First-principles data

1. single Sn adatom on θ-TaN(0001) where NH fills every position of the next N: transition-state theory on rev-vdW-DF2 (remark: the same calculation in r2SCAN+rVV10 missed its lab check on barriers; an idealized termination) hopping rate per path in the easiest direction at 25 °C 1.3e+06 s⁻¹, hopping rate per path in the easiest direction at 100 °C 2.6e+07 s⁻¹, hopping rate per path in the easiest direction at 250 °C 7.8e+08 s⁻¹, hopping rate per path in the easiest direction at 400 °C 5.1e+09 s⁻¹
2. Ti/Cu(110) (single adatom, 1.5% biaxial tensile strain): transition-state theory on PBEsol with r²SCAN+rVV10's prefactor (remark: not checked against measurements; the adatom is metastable, as it's lower once it enters or rearranges the surface; only a scale, as the barrier is under 3 kT) hopping rate per path in the easiest direction at 250 °C 1.5e+11 s⁻¹, hopping rate per path in the easiest direction at 400 °C 2.9e+11 s⁻¹
3. individual silicon adatom on the surface of monolayer 1T-SnS2: transition-state theory on rev-vdW-DF2 with r²SCAN+rVV10's prefactor (remark: the same calculation in r2SCAN+rVV10 missed its lab check on barriers) hopping rate per path in the easiest direction at 25 °C 4.5e+06 s⁻¹, hopping rate per path in the easiest direction at 100 °C 7.6e+07 s⁻¹, hopping rate per path in the easiest direction at 250 °C 1.9e+09 s⁻¹, hopping rate per path in the easiest direction at 400 °C 1.1e+10 s⁻¹
4. tin adatom on tantalum (110): transition-state theory on PBEsol with r²SCAN+rVV10's prefactor (remark: the same calculation in r2SCAN+rVV10 missed its lab check on barriers) hopping rate per path in the easiest direction at 25 °C 7.6e+07 s⁻¹, hopping rate per path in the easiest direction at 100 °C 5.9e+08 s⁻¹, hopping rate per path in the easiest direction at 250 °C 6e+09 s⁻¹, hopping rate per path in the easiest direction at 400 °C 2.2e+10 s⁻¹
5. Mn/Pt(111) (single adatom, 3% biaxial tensile strain): transition-state theory on RPBE with PBEsol's prefactor (remark: not checked against measurements) hopping rate per path in the easiest direction at 25 °C 1.3e+10 s⁻¹, hopping rate per path in the easiest direction at 100 °C 3.8e+10 s⁻¹, hopping rate per path in the easiest direction at 250 °C 1.3e+11 s⁻¹
6. Ag adatom on monolayer MoS2, biaxial tensile strain ε = 1.5%, single-adatom limit: transition-state theory on PBEsol with r²SCAN+rVV10's prefactor (remark: the same calculation in r2SCAN+rVV10 missed its lab check on barriers) hopping rate per path in the easiest direction at 25 °C 4.3e+10 s⁻¹
7. isolated Au adatom on graphene under 1.5% biaxial tensile strain: transition-state theory on PBEsol with r²SCAN+rVV10's prefactor (remark: the same calculation in r2SCAN+rVV10 missed its lab check on barriers; only a scale, as the barrier is under 3 kT) hopping rate per path in the easiest direction at 25 °C 1.5e+11 s⁻¹, hopping rate per path in the easiest direction at 100 °C 2e+11 s⁻¹, hopping rate per path in the easiest direction at 250 °C 2.7e+11 s⁻¹, hopping rate per path in the easiest direction at 400 °C 3.2e+11 s⁻¹
8. gold adatom on molybdenum (100): transition-state theory on PBEsol (remark: the same calculation in r2SCAN+rVV10 missed its lab check on barriers; a lower route may have been missed) hopping rate per path in the easiest direction at 25 °C 1600 s⁻¹, hopping rate per path in the easiest direction at 100 °C 98000 s⁻¹, hopping rate per path in the easiest direction at 250 °C 1.1e+07 s⁻¹, hopping rate per path in the easiest direction at 400 °C 1.5e+08 s⁻¹
9. hafnium adatom on gold (111): transition-state theory on r²SCAN+rVV10 (remark: this method missed its lab check on barriers; the adatom is metastable, as it's lower once it enters or rearranges the surface; only a scale, as the barrier is under 3 kT) hopping rate per path in the easiest direction at 100 °C 2e+11 s⁻¹, hopping rate per path in the easiest direction at 250 °C 4.3e+11 s⁻¹, hopping rate per path in the easiest direction at 400 °C 6.5e+11 s⁻¹
10. a single Fe adatom on Ti(0001): transition-state theory on PBEsol (remark: the same calculation in r2SCAN+rVV10 missed its lab check on barriers; the program warned about an electronic state; functionals disagree on its spin) hopping rate per path in the easiest direction at 25 °C 2.4e+07 s⁻¹, hopping rate per path in the easiest direction at 100 °C 2.5e+08 s⁻¹, hopping rate per path in the easiest direction at 250 °C 3.5e+09 s⁻¹, hopping rate per path in the easiest direction at 400 °C 1.5e+10 s⁻¹
11. Zr/RuAl(110) (single adatom, bare surface): transition-state theory on rev-vdW-DF2 (remark: the same calculation in r2SCAN+rVV10 missed its lab check on barriers) hopping rate per path in the easiest direction at 25 °C 8.2e-08 s⁻¹, hopping rate per path in the easiest direction at 100 °C 0.00086 s⁻¹, hopping rate per path in the easiest direction at 250 °C 33 s⁻¹, hopping rate per path in the easiest direction at 400 °C 12000 s⁻¹
12. chlorine adatom on palladium (111): transition-state theory on PBEsol (remark: the same calculation in r2SCAN+rVV10 missed its lab check on barriers) hopping rate per path in the easiest direction at 25 °C 8.1e+08 s⁻¹, hopping rate per path in the easiest direction at 100 °C 4.4e+09 s⁻¹, hopping rate per path in the easiest direction at 250 °C 3e+10 s⁻¹, hopping rate per path in the easiest direction at 400 °C 8.6e+10 s⁻¹
13. individual phosphorus adatom on the surface of monolayer 1T-HfS2: transition-state theory on r²SCAN+rVV10 (remark: this method missed its lab check on barriers; the prefactor is assumed, and may be tenfold off) hopping rate per path in the easiest direction at 25 °C 170000 s⁻¹, hopping rate per path in the easiest direction at 100 °C 6.9e+06 s⁻¹, hopping rate per path in the easiest direction at 250 °C 5.3e+08 s⁻¹, hopping rate per path in the easiest direction at 400 °C 6.2e+09 s⁻¹
14. niobium adatom on aluminum (111): transition-state theory on PBEsol with r²SCAN+rVV10's prefactor (remark: the same calculation in r2SCAN+rVV10 missed its lab check on barriers; functionals disagree on its spin) hopping rate per path in the easiest direction at 25 °C 3.1e+10 s⁻¹, hopping rate per path in the easiest direction at 100 °C 7.5e+10 s⁻¹
15. Na/TaC(100) (single adatom, bare surface): transition-state theory on rev-vdW-DF2 with r²SCAN+rVV10's prefactor (remark: the same calculation in r2SCAN+rVV10 missed its lab check on barriers; the program warned about an electronic state; only a scale, as the barrier is under 3 kT) hopping rate per path in the easiest direction at 250 °C 1.3e+11 s⁻¹, hopping rate per path in the easiest direction at 400 °C 2.2e+11 s⁻¹
16. a single Mg adatom on Ru(10-10): transition-state theory on r²SCAN+rVV10 with PBEsol's prefactor (remark: this method missed its lab check on barriers; the slab's magnetism may be an artefact; only a scale, as the barrier is under 3 kT) hopping rate per path in the easiest direction at 400 °C 3.8e+11 s⁻¹
17. single Co adatom on a coherently strained Rh bilayer on a substrate of Ir(111): transition-state theory on RPBE with PBEsol's prefactor (remark: not checked against measurements; the added element's arrangement is assumed) hopping rate per path in the easiest direction at 25 °C 5.9e+08 s⁻¹, hopping rate per path in the easiest direction at 100 °C 3.4e+09 s⁻¹, hopping rate per path in the easiest direction at 250 °C 2.4e+10 s⁻¹, hopping rate per path in the easiest direction at 400 °C 7.3e+10 s⁻¹
18. Mn adatom on monolayer WSe2, biaxial tensile strain ε = 1.5%, single-adatom limit: transition-state theory on HSE06//r²SCAN+rVV10 with r²SCAN+rVV10's prefactor (remark: the same calculation in r2SCAN+rVV10 missed its lab check on barriers; only a scale, as the barrier is under 3 kT) hopping rate per path in the easiest direction at 25 °C 6.3e+12 s⁻¹, hopping rate per path in the easiest direction at 100 °C 6.3e+12 s⁻¹, hopping rate per path in the easiest direction at 250 °C 6.4e+12 s⁻¹, hopping rate per path in the easiest direction at 400 °C 6.4e+12 s⁻¹
19. single Ag adatom on a bare wurtzite ZnO (10-10) slab: transition-state theory on PBEsol with r²SCAN+rVV10's prefactor (remark: the same calculation in r2SCAN+rVV10 missed its lab check on barriers; only a scale, as the barrier is under 3 kT) hopping rate per path in the easiest direction at 25 °C 1.5e+11 s⁻¹, hopping rate per path in the easiest direction at 100 °C 2.2e+11 s⁻¹, hopping rate per path in the easiest direction at 250 °C 3.4e+11 s⁻¹, hopping rate per path in the easiest direction at 400 °C 4.4e+11 s⁻¹
20. single Bi atom adsorbed on Si(111) with a monolayer of H (one atop each top-layer Si atom): transition-state theory on PBEsol (remark: the same calculation in r2SCAN+rVV10 missed its lab check on barriers; it has partly or wholly broken a bond of the surface; the prefactor is assumed, and may be tenfold off) hopping rate per path in the easiest direction at 25 °C 1.4e-05 s⁻¹, hopping rate per path in the easiest direction at 100 °C 0.062 s⁻¹, hopping rate per path in the easiest direction at 250 °C 960 s⁻¹, hopping rate per path in the easiest direction at 400 °C 210000 s⁻¹
21. chlorine adatom on nickel (100): transition-state theory on RPBE (remark: the same calculation in r2SCAN+rVV10 missed its lab check on barriers) hopping rate per path in the easiest direction at 25 °C 1.2e+10 s⁻¹, hopping rate per path in the easiest direction at 100 °C 3.1e+10 s⁻¹
22. single Ta adatom on monolayer h-BN under 1.5% of biaxial tension: transition-state theory on rev-vdW-DF2 with r²SCAN+rVV10's prefactor (remark: the same calculation in r2SCAN+rVV10 missed its lab check on barriers; functionals disagree on its spin; only a scale, as the barrier is under 3 kT) hopping rate per path in the easiest direction at 250 °C 2.4e+10 s⁻¹, hopping rate per path in the easiest direction at 400 °C 4.6e+10 s⁻¹
23. individual platinum adatom on the surface of monolayer 1T-PtS2: transition-state theory on rev-vdW-DF2 with r²SCAN+rVV10's prefactor (remark: the same calculation in r2SCAN+rVV10 missed its lab check on barriers) hopping rate per path in the easiest direction at 25 °C 7.9e+09 s⁻¹, hopping rate per path in the easiest direction at 100 °C 2.4e+10 s⁻¹, hopping rate per path in the easiest direction at 250 °C 8.8e+10 s⁻¹
24. individual iron adatom on the surface of monolayer 1T-PtSe2: transition-state theory on PBEsol with r²SCAN+rVV10's prefactor (remark: the same calculation in r2SCAN+rVV10 missed its lab check on barriers) hopping rate per path in the easiest direction at 25 °C 61 s⁻¹, hopping rate per path in the easiest direction at 100 °C 8900 s⁻¹, hopping rate per path in the easiest direction at 250 °C 2.6e+06 s⁻¹, hopping rate per path in the easiest direction at 400 °C 6.1e+07 s⁻¹